Formula; Case; Theory; Remark; Core-level Ti 2p3/2 binding energy (from the Fermi level, calibrated to one measured line) [eV]
clean TiN(100) slab; "surface Ti atom (bonded to 5 N, and to O of the adsorbate; 0.2 Å above the adsorbate-free surface's top heavy atom) beside intact adsorbed acetone, coverage 0.86 per nm²"; r2SCAN ΔSCF on r2SCAN+rVV10 geometries; "its lab check passed, but had no case like this; its calibration, in a metal, may not carry over"; 455.52
bare (001) surface of C54-TiSi2; "surface Ti atom (bonded to 8 Si, and to O of the adsorbate; 0.2 Å above the adsorbate-free surface's top heavy atom) beside intact adsorbed OH, coverage 0.64 per nm²"; RPBE ΔSCF on r2SCAN+rVV10 geometries; "its lab check passed, but had no case like this; the thin slab distorts; the surface is metastable, as it has a lower form; its calibration, in a metal, may not carry over"; 454.43